Within r²SCAN, Sc4FeAu in C2/c, monoclinic is found to have a V/N of 20.6 Å^3/atom.
Ca3Pd4P4 in Immm, orthorhombic was studied in r²SCAN, where its absorptive part ε2 of the interband dielectric function averaged from 800 to 2500 nm equals 20.
Within r2SCAN+rVV10, Rb2UGeTe4 in P2/m is found to have an absolute value of the spin moment μS at the U site (SOC included) of 2.02 μ_B.
AgCrPuO6 in P-31c was studied in r²SCAN, where its saturation magnetic polarisation Js equals 0.31 T and its spin polarisation at the Fermi level equals 100 %.
Within r2SCAN+rVV10, C4H11B10ClNO3Re in P1 is found to have a Cl 3p electron count per atom (filled states) of 5.3 and a chlorine 3p band centre (filled states only, valence band top at zero) of -1.89 eV.
Within r²SCAN, PtAuZn2 in Pmmm is found to have a volume-normalised absorption cross-section of a small spherical particle in water over 400–700 nm of 23 μm²/μm³ and a volume-normalised absorption cross-section of a small spherical particle in water over 700–1350 nm of 3.7 μm²/μm³.
TlNiVBr6 in C2, monoclinic was studied in r2SCAN+U+rVV10, where its mean atoms-in-molecules (AIM) charge on Tl equals 0.73 e, its mean atoms-in-molecules (AIM) charge on Ni equals 1.02 e, its mean atoms-in-molecules (AIM) charge on V equals 1.63 e and its mean atoms-in-molecules (AIM) charge on Br equals -0.56 e.
Rb2KAt3 in P-3m1, trigonal was studied in r2SCAN+rVV10, where its Vzz at the Rb nucleus equals -0.33 ×10²¹ V/m², its (Vxx − Vyy)/Vzz at the Rb site equals 0.00, its absolute value of the nuclear quadrupole coupling constant of rubidium equals 1.05 MHz, its highest Rb NQR frequency equals 0.526 MHz, its Vzz at the K nucleus equals 0.23 ×10²¹ V/m² and its (Vxx − Vyy)/Vzz at the K site equals 0.00.
Within r2SCAN shifted to the HSE06 gap, Cs2SrPu2O7 in I4/mmm, tetragonal is found to have a calculated offset of the absorption onset above the band gap of 0.33 eV, a photon energy at which the direct absorption coefficient reaches 10 μm⁻¹ of 3.57 eV, a 589 nm absorption coefficient due to k-conserving transitions of 0.00 per μm and a photovoltaic efficiency limit of a 0.5 μm film from direct optical transitions of 5.9 %.
Within r2SCAN+rVV10, Ca2CdSbP in Cmc21, orthorhombic is found to have a Vzz at the P nucleus of 4.72 ×10²¹ V/m² and a (Vxx − Vyy)/Vzz at the P site of 0.21.
Sc2SbP in R-3m, rhombohedral was studied in r²SCAN, where its Re(ε) at 633 nm equals 8.2 and its imaginary part of the relative permittivity at 633 nm equals 11.
Within r²SCAN, Li3Al3(PO4)3(OH)2F in P1, triclinic is found to have a mean Li Bader volume of 3.1 Å^3, a mean Al Bader volume of 3.2 Å^3, a mean H Bader volume of 1.7 Å^3, a mean P Bader volume of 2.7 Å^3, a mean O Bader volume of 14.1 Å^3 and a mean F Bader volume of 12.5 Å^3.
Within HSE06, C12H8N2O6U in Cc, monoclinic is found to have a calculated energy gap of 4.08 eV.
Ca3Ni3Ga in Cmcm, orthorhombic was studied in r²SCAN, where its imaginary part of the interband dielectric function at 3 eV equals 9.1 and its imaginary part of the interband dielectric function at 5 eV equals 3.4.
CsBaPSe4 in P21/m, monoclinic was studied in r2SCAN+rVV10, where its formation enthalpy equals -1.26 eV/atom.
Within r²SCAN, barium indate (Ba2In2O5) in I-42m, tetragonal is found to have an O 2p electron count per atom (filled states) of 5.1 and an oxygen 2p band centre (filled states only, valence band top at zero) of -1.38 eV.
Nb4NiSi in P4/mcc, tetragonal was studied in r²SCAN, where its C11 equals 328 GPa, its C12 equals 136 GPa, its C13 equals 127 GPa, its C33 equals 365 GPa, its C44 equals 116 GPa and its C66 equals 111 GPa.
Within r²SCAN, SrCa2Zn3 in P4/mmm, tetragonal is found to have a Fermi-level DOS projected onto Sr 4d orbitals (per eV per Sr atom) of 0.79, a Fermi-level DOS projected onto Ca 3d orbitals (per eV per Ca atom) of 0.64 and a Fermi-level DOS projected onto Zn 3d orbitals (per eV per Zn atom) of 0.005.
Within r2SCAN+rVV10, RbLiPaS3 in P21/m, monoclinic is found to have an electron density-of-states effective mass of 8.9 m_e, a conduction-band effective DOS at 300 K of 6.7e+20 cm^-3, a CB1–CB2 separation within the CBM spin channel of 0.06 eV, a hole DOS effective mass of 20 m_e, a hole effective density of states (Nv) at 300 K of 2.2e+21 cm^-3 and a spacing between the uppermost valence band and the next one of like spin of 0.08 eV.
BaSr2As4 in Fdd2, orthorhombic was studied in r2SCAN+rVV10, where its V/N equals 29.8 Å^3/atom.
Within r²SCAN, Zr3SnCN in P-3m1, trigonal is found to have a Vzz at the Sn nucleus of -29.9 ×10²¹ V/m², a (Vxx − Vyy)/Vzz at the Sn site of 0.00, a Vzz at the C nucleus of 0.46 ×10²¹ V/m², a (Vxx − Vyy)/Vzz at the C site of 0.00, a Vzz at the N nucleus of -0.54 ×10²¹ V/m² and a (Vxx − Vyy)/Vzz at the N site of 0.00.
Within r²SCAN, Sr2CaLaPt in P4/mmm, tetragonal is found to have a mean atoms-in-molecules (AIM) charge on Sr of 1.16 e, a mean atoms-in-molecules (AIM) charge on Ca of -0.47 e, a mean atoms-in-molecules (AIM) charge on La of 0.55 e and a mean atoms-in-molecules (AIM) charge on Pt of -2.39 e.
Na2PaUSe4 in P2/m, monoclinic was studied in r2SCAN+rVV10, where its distance between the nearest protactinium and selenium atoms equals 2.90 Å, its distance between the nearest uranium and selenium atoms equals 2.93 Å and its distance between the nearest sodium and selenium atoms equals 2.97 Å.
Sc2MgAl9 in P4/mmm, tetragonal was studied in r²SCAN, where its reflectance (λ = 450 nm) equals 68 %, its reflectance (λ = 550 nm) equals 71 %, its reflectance (λ = 633 nm) equals 68 % and its reflectance (λ = 650 nm) equals 67 %.